Task: estimate the DFT (r2SCAN) result for Zr5CTe3 in C2/m.
Answer: formation energy per atom -0.9 eV atom⁻¹

Task: estimate the DFT (r2SCAN) result for a neutral O-site vacancy in Sr5La3Ru4Ta4O24 in P1 (oxygen chemical potential at its upper limit).
Answer: E_form 4.9 eV